At the r2SCAN on HSE06 geometries level, the Hf-vacancy pair (HfIn–VIn) in bixbyite In2O3 (charge -1, spin 1/2, on the In site with 6 O at a mean 2.18 Å and the In site with 6 O at a mean 2.19 Å, about C1 symmetry, nucleus: In with 6 O at 2.14 to 2.20 Å, 4.5 Å from the atom with the most spin) (remark: this charge is never the stable one; the isotropic part lacks core polarization) shows a ¹¹⁵In isotropic hyperfine constant of -34.2 MHz and a ¹¹⁵In anisotropic HF coupling A_aniso (A∥ = A_iso + 2A_aniso) of 1.47 MHz.